First-principles data

free-standing (100) slab of antipolar orthorhombic (Pbca) HfO2 with 6 cation layers, indexed on a 10.0 × 5.2 × 5.0 Å cell, in-plane lattice relaxed, with areas as cut, bare by one-shot HSE06 on r2SCAN+rVV10 orbitals and geometries (remark: not checked against measurements; the k-mesh can miss a band edge) => ionisation energy (mean of both faces) 8.24 eV, electron affinity (mean of both faces) 2.76 eV, computed band gap (counting any surface states) 5.47 eV
freestanding Hf0.5Zr0.5O2 membrane with (112) faces and 8 cation layers, derived from the tetragonal P42/nmc polymorph, indexed on a 3.6 × 3.6 × 5.2 Å cell, Hf and Zr in alternate planes, with 1 × (O replaced by NH) on each face per 37 Å² cell by one-shot HSE06 on r2SCAN+rVV10 orbitals and geometries (remark: not checked against measurements; it may have no barrier to the lower form; sensitive to the arrangement of H; only metastable; the k-mesh can miss a band edge) => ionisation energy (face with the higher vacuum level) 6.14 eV, ionisation energy (face with the lower vacuum level) 5.44 eV, electron affinity (face with the higher vacuum level) 2.10 eV, electron affinity (face with the lower vacuum level) 1.40 eV, computed band gap (counting any surface states) 4.04 eV
Pca2_1 ZrO2 (010) slab in vacuum (8 cation layers), polar axis c, with 2 H2O taken up on each face per 27 Å² cell by r2SCAN+rVV10 (remark: not checked against measurements; sensitive to the arrangement of H; the k-mesh can miss a band edge) => ionisation energy (mean of both faces) 7.20 eV, electron affinity (mean of both faces) 2.76 eV, computed band gap (counting any surface states) 4.44 eV
a free-standing (110) film of 4 cation layers cut from rutile (P42/mnm) GeO2, 2×1 cell, with 5 H2O taken up on each face per 36 Å² cell by one-shot HSE06 on r2SCAN+rVV10 orbitals and geometries (remark: this method missed its lab check; some molecules are loosely bound and turn easily; sensitive to the arrangement of H; the k-mesh can miss a band edge) => ionisation energy (from the bulk band edge, mean of both faces) 6.43 eV
freestanding (100) film of orthorhombic TiO2 (brookite, space group Pbca) with a thickness of 3 cation layers, indexed on a 9.2 × 5.4 × 5.1 Å cell, bare by r2SCAN+rVV10 (remark: the same calculation in HSE06 missed its lab check; the k-mesh can miss a band edge) => ionisation energy (from the bulk band edge, face with the higher vacuum level) 8.20 eV, ionisation energy (from the bulk band edge, face with the lower vacuum level) 8.02 eV